Simulation summary

crystal, system, method, remark, free-surface segregation energy from a substitutional site in bulk Ru (negative if bound) (solute at its most stable site on either fracture surface) [eV]
W impurity at the Σ7 (21-30)[0001] symmetric tilt grain boundary in hexagonal close-packed Ru, 1 solute atom per 0.61 nm², r²SCAN, not checked against measurements; the host has moments that may be an artifact, -0.30